crystal	symmetry	theory	remark	E_f [eV per atom]
Tl2MnSnTe4	I-42m, #121	r2SCAN meta-GGA	-	-0.41
Ni5Al6	Immm, #71	optB88-vdW	doubtful: it includes the strain energy of another functional's geometry	-0.63